Simulation summary

r2SCAN predicts that interstitial Rh in amorphous Ti<sub>37</sub>Al<sub>27</sub>C<sub>36</sub> (optimized from starting points in the largest free-volume pockets, avg. over sites) (remark: not checked against measurements; a learned potential made the glass) has a solution energy (against bulk Rh) of -1.45 eV.

RPBE on rescaled r2SCAN geometries gives nitrogen trapped by the palladium vacancy in dipalladium silicide (Pd<sub>2</sub>Si) (space group P-62m, #189) (the lowest of the inequivalent Pd sites, N next to 2 Si, including the vacancy's formation, N taken from NH3 with release of H2, removed Pd referred to the pure element) (remark: not checked against measurements) a solution energy (without zero-point energy) of 3.99 eV and a solution energy (with zero-point energy from r2SCAN) of 3.57 eV.

rev-vdW-DF2 on r2SCAN+rVV10 geometries gives one Xe atom in fluorosilicate glass (SiOF) with 7% F (modelled as Si36F8O68) (at one cell's lowest site, centred 3.17 Å from the nearest atom of the undisturbed glass, closest contact Xe to O 3.35 Å) (remark: not checked against measurements; the glass is a bond-switching model) a solution energy (from the free gas, negative if bound) of -0.22 eV.

r2SCAN+rVV10 predicts that one Kr atom in hydrogenated amorphous SiC with 42 atomic percent hydrogen (simulated as Si<sub>40</sub>C<sub>44</sub>H<sub>60</sub>) (lowest-energy solute site in one amorphous cell, centred 2.82 Å from the nearest atom of the solute-free host, minimum solute–host separation r(Kr–H) = 2.84 Å) (remark: not checked against measurements; the glass is a bond-switching model) has a solution energy (from the free gas, negative if bound) of -0.36 eV and a zero-point correction to the solution energy of 0.01 eV.

r2SCAN+rVV10 gives one He atom in amorphous SiBCN with 8% H (modelled as Si28B24N54C8H10) (at one cell's lowest site, centred 3.25 Å from the nearest atom of the undisturbed glass, closest contact He to N 3.25 Å) (remark: not checked against measurements; the glass is a bond-switching model) a solution energy (from the free gas, negative if bound) of -0.04 eV and a zero-point correction to the solution energy of 0.02 eV.

PBEsol on r2SCAN geometries gives Ag on Si's site in CoSi2 (space group Fm-3m) (rich limits set by the pure elements or spontaneous vacancies, ignoring other compounds) (remark: not checked against measurements) a solution energy (Co-rich, Ag from bulk Ag) of 1.84 eV and a solution energy (Si-rich, Ag from bulk Ag) of 2.70 eV.

r2SCAN+rVV10 on rescaled r2SCAN geometries gives interstitial N in AuAl2 (space group Fm-3m) (most stable site, N taken from N2 gas) (remark: not checked against measurements) a solution energy (without zero-point energy) of 1.26 eV and a solution energy (with zero-point energy from r2SCAN) of 1.26 eV.

optB86b-vdW on r2SCAN geometries predicts that a Zn dopant on a Sc site in scandium trialuminide (Al<sub>3</sub>Sc) (space group Pm-3m, #221) (remark: not checked against measurements) has a solution energy (against bulk Zn and bulk Sc) of 2.73 eV.

RPBE on r2SCAN geometries predicts that a Ru dopant on a N site in hafnium(III) nitride (HfN) (space group Fm-3m, #225) (chemical potentials bounded by the elemental phases or spontaneous vacancy formation, competing compounds not considered) (remark: not checked against measurements) has a solution energy (Hf-rich, Ru from bulk Ru) of 3.95 eV and a solution energy (N-rich, Ru from bulk Ru) of 4.72 eV.

PBEsol on rescaled r2SCAN geometries predicts that fluorine trapped by the aluminum vacancy in Mo<sub>3</sub>Al (space group Pm-3n, #223) (F adjacent to 5 Mo, relative to the defect-free crystal and gas-phase F<sub>2</sub>, pure Al as reservoir for the removed Al) (remark: not checked against measurements) has a solution energy (without zero-point energy) of 2.42 eV and a solution energy (with zero-point energy from r2SCAN) of 2.45 eV.

PBEsol on r2SCAN geometries predicts that a Co dopant on a B site in titanium diboride (TiB<sub>2</sub>) (space group P6/mmm, #191) (chemical potentials bounded by the elemental phases or spontaneous vacancy formation, competing compounds not considered) (remark: not checked against measurements; may not be converged with the cell's size) has a solution energy (Ti-rich, Co from bulk Co) of 2.09 eV and a solution energy (B-rich, Co from bulk Co) of 3.79 eV.

PBEsol on r2SCAN geometries gives interstitial K in amorphous WN (optimized from starting points in the largest free-volume pockets, avg. over sites) (remark: not checked against measurements; a learned potential made the glass) a solution energy (against bulk K) of 1.05 eV.

r2SCAN gives an interstitial Co atom in borosilicate glass with a B:Si ratio of 4:15 (charge state 0, ground-state site in each structural model, averaged over models) (remark: not checked against measurements; the glass is a bond-switching model) a solution energy (against bulk Co) of 3.49 eV and a solution energy (against a free Co atom) of -1.14 eV.

r2SCAN gives an added Ba atom in a-SiN:H (H content 20 at.%) (net charge +1, Fermi energy at midgap, cell average over ground-state sites) (remark: not checked against measurements; the glass is a bond-switching model; charge or spin leaves the guest in some cells) a solution energy (against bulk Ba) of -1.29 eV and a solution energy (against a free Ba atom) of -3.30 eV.

PBEsol on r2SCAN geometries gives a Li interstitial in dititanium nitride (Ti<sub>2</sub>N) (space group P4<sub>2</sub>/mnm, #136) (remark: not checked against measurements) a solution energy (against bulk Li) of 3.46 eV.

r2SCAN on r2SCAN+rVV10 geometries predicts that one NH3 molecule in SiO<sub>2</sub> glass of ordinary density modelled by the bond-switching method (lowest-energy solute site in one amorphous cell, centred 2.31 Å from the nearest atom of the solute-free host, minimum solute–host separation r(N–Si) = 2.05 Å) (remark: not checked against measurements; the glass is a bond-switching model) has a solution energy (from the free gas, negative if bound) of -0.39 eV.

rev-vdW-DF2 on r2SCAN+rVV10 geometries predicts that one triplet O2 molecule in organosilicate glass (SiCOH) with one methyl group to each Si (modelled as Si22C22O33H66) (at one cell's lowest site, centred 2.45 Å from the nearest atom of the undisturbed glass, closest contact O to H 2.72 Å) (remark: not checked against measurements; the glass is a bond-switching model; the search can miss sites where the gas takes an electron or reacts) has a solution energy (from the free gas, negative if bound) of -0.20 eV.

DD-PBE0 on r2SCAN geometries gives an extra Ru atom in PSG with P:Si = 1:8 (charge state 0, ground-state site in each structural model, averaged over models) (remark: not checked against measurements; the glass is a bond-switching model) a solution energy (against a free Ru atom) of -1.01 eV.

r2SCAN+rVV10 on r2SCAN geometries gives amorphous SiOₓ (x = 1.75) containing one interstitial Zn atom (net charge +2, Fermi energy at midgap, cell average over ground-state sites) (remark: not checked against measurements; the glass is a bond-switching model) a solution energy (against bulk Zn) of 4.07 eV and a solution energy (against a free Zn atom) of 2.38 eV.

optB86b-vdW on r2SCAN geometries predicts that a Fe dopant on a Ti site in titanium trialuminide (TiAl<sub>3</sub>) (space group I4/mmm, #139) (chemical potentials bounded by the elemental phases or spontaneous vacancy formation, competing compounds not considered) (remark: not checked against measurements) has a solution energy (Ti-rich, Fe from bulk Fe) of 1.25 eV and a solution energy (Al-rich, Fe from bulk Fe) of -0.37 eV.

RPBE on rescaled r2SCAN geometries gives oxygen trapped by the nitrogen vacancy in TiAlN<sub>2</sub> (space group I4<sub>1</sub>/amd, #141) (O next to 3 Al and 3 Ti, including the vacancy's formation, O taken from O2 gas, removed N referred to the pure element) (remark: not checked against measurements) a solution energy (without zero-point energy) of -1.76 eV and a solution energy (with zero-point energy from r2SCAN) of -1.73 eV.

r2SCAN predicts that an extra La atom in organosilicate glass (SiCOH) with one methyl group to each Si (charge +1, Fermi level at mid-gap, mean over cells' lowest sites) (remark: not checked against measurements; the glass is a bond-switching model) has a solution energy (against bulk La) of -0.39 eV and a solution energy (against a free La atom) of -4.32 eV.

r2SCAN+rVV10 on rescaled r2SCAN geometries gives vacancy-trapped boron in aluminium (Al) (space group Fm-3m, #225) (CN(B–Al) = 5, incl. E<sub>f</sub>(vacancy), ref. rhombohedral α-B) (remark: not checked against measurements) a solution energy (without zero-point energy) of 2.17 eV.

r2SCAN predicts that a Ni dopant on a W site in tungsten hemicarbide (W<sub>2</sub>C) (space group P-31m, #162) (chemical potentials bounded by the elemental phases or spontaneous vacancy formation, competing compounds not considered) (remark: not checked against measurements) has a solution energy (W-rich, Ni from bulk Ni) of 0.58 eV and a solution energy (C-rich, Ni from bulk Ni) of 0.54 eV.